Q: What does DFT (r2SCAN) give for Ag at the (11-24)[1-100] symmetric tilt grain boundary in hcp Ru (substituting for Ru 1.8 Å from the boundary plane, one solute atom per 0.65 nm²) (remark: this method missed its lab check)?
A: The segregation energy ΔE_seg from a bulk Ru substitutional site (negative if bound) is -0.54 eV.

Q: What does DFT (r2SCAN) give for Sn at the Ru(0001)/TiN(111) coincidence interface with N-terminated TiN (solute replacing the most compressed Ru atom, one per 1.01 nm², 16:13 surface-cell coincidence, 13.9° rotation, strain on TiN 0.3% and 0.3%) (remark: not checked against measurements; an idealized interface, with no sites tried inside the TiN)?
A: The segregation energy ΔE_seg from a bulk Ru substitutional site (negative if bound) is -0.04 eV.